Computed values

Sm2O2S(0001) grown on Si(111), fit 2
functional: r2SCAN+rVV10 with HSE06 band edges
remark: 4f levels left out
valence offset (film less substrate): -2.69 eV
conduction offset (film less substrate): 0.123 eV

Si(111) grown on AlTaO4(010)
functional: r2SCAN+rVV10 with HSE06 band edges
valence offset (film less substrate): 3.79 eV
conduction offset (film less substrate): -0.0752 eV

I4/mmm Rb2HgO2(001) on Pm-3m BaSnO3(100)
functional: r2SCAN+rVV10 with HSE06 band edges
valence offset (film less substrate): -0.831 eV
conduction offset (film less substrate): -0.0228 eV

P212121 BaGeO3(001) on P63/mmc MoTe2(0001)
functional: r2SCAN+rVV10 with HSE06 band edges
valence offset (film less substrate): -1.94 eV
conduction offset (film less substrate): 2.36 eV

Fm-3m Ar(100) on I4/mmm Ca4As2O(001)
functional: r2SCAN+rVV10 with HSE06 band edges
valence offset (film less substrate): -7.30 eV
conduction offset (film less substrate): 1.26 eV

NaHoS2(0001) grown on rhombohedral Al2O3(0001)
functional: r2SCAN+rVV10 with HSE06 band edges
remark: 4f levels left out
valence offset (film less substrate): 1.15 eV
conduction offset (film less substrate): -3.93 eV

AlInAs2(100) [zincblende (110)] grown on CuInSe2(110)
functional: r2SCAN+rVV10 with HSE06 band edges
valence offset (film less substrate): 0.177 eV
conduction offset (film less substrate): 0.834 eV

BP(110) grown on MgB4(101)
functional: r2SCAN+rVV10 with HSE06 band edges
valence offset (film less substrate): -0.877 eV
conduction offset (film less substrate): 0.399 eV

TbNiSb(110) grown on HfSe3(001), fit 2
functional: r2SCAN+rVV10 with HSE06 band edges
remark: 4f levels left out
valence offset (film less substrate): 0.739 eV
conduction offset (film less substrate): 0.359 eV

GaP(110) grown on Cu3NbS4(110)
functional: r2SCAN+rVV10 with HSE06 band edges
valence offset (film less substrate): 0.747 eV
conduction offset (film less substrate): 0.382 eV

SrAu2O4(100) grown on ZnO(10-10)
functional: r2SCAN+rVV10 with HSE06 band edges
valence offset (film less substrate): -0.209 eV
conduction offset (film less substrate): 0.398 eV

zinc-blende BN(111)A grown on rhombohedral Ga2O3(0001), fit 2
functional: r2SCAN+rVV10 with HSE06 band edges
valence offset (film less substrate): 2.86 eV
conduction offset (film less substrate): 4.02 eV

GaP(111)A grown on GaAs(111)B, fit 4
functional: r2SCAN+rVV10 with HSE06 band edges
valence offset (film less substrate): -0.513 eV
conduction offset (film less substrate): 0.394 eV

BP(110) grown on MgWO4(010)
functional: r2SCAN+rVV10 with HSE06 band edges
valence offset (film less substrate): 2.97 eV
conduction offset (film less substrate): 0.109 eV

RbLaSe2(0001) grown on trigonal Pr2O3(01-11), fit 2
functional: r2SCAN+rVV10 with HSE06 band edges
remark: 4f levels left out
valence offset (film less substrate): 2.94 eV
conduction offset (film less substrate): 0.610 eV

Pnma Tl2BeF4(001) on R3m MoS2(0001)
functional: r2SCAN+rVV10 with HSE06 band edges
valence offset (film less substrate): -1.19 eV
conduction offset (film less substrate): 2.47 eV

BAs(110) grown on SiO2(001) [I-42d]
functional: r2SCAN+rVV10 with HSE06 band edges
valence offset (film less substrate): 4.52 eV
conduction offset (film less substrate): -1.56 eV

Na4OI2(001) grown on Si(111)
functional: r2SCAN+rVV10 with HSE06 band edges
valence offset (film less substrate): -1.49 eV
conduction offset (film less substrate): 1.12 eV

GaSb(110) grown on NaMgF3(001)
functional: r2SCAN+rVV10 with HSE06 band edges
valence offset (film less substrate): 6.30 eV
conduction offset (film less substrate): -2.70 eV

BaO(100) grown on cubic ZnS(100)
functional: r2SCAN+rVV10 with HSE06 band edges
valence offset (film less substrate): -0.286 eV
conduction offset (film less substrate): -0.463 eV

KInTe2(110) grown on LuNbO4(22-1)
functional: r2SCAN+rVV10 with HSE06 band edges
valence offset (film less substrate): 3.13 eV
conduction offset (film less substrate): -0.463 eV

Pm-3m ScF3(110) on P42/mnm SnO2(110), fit 2
functional: r2SCAN+rVV10 with HSE06 band edges
valence offset (film less substrate): -2.97 eV
conduction offset (film less substrate): 2.97 eV

Fm-3m PbS(100) on I4/mmm Rb2HgO2(001)
functional: r2SCAN+rVV10 with HSE06 band edges
valence offset (film less substrate): 1.48 eV
conduction offset (film less substrate): -1.47 eV

R-3m Ge4As2Te7(0001) on R-3m Bi2Te2Se(0001), fit 2
functional: r2SCAN+rVV10 with HSE06 band edges
valence offset (film less substrate): 0.712 eV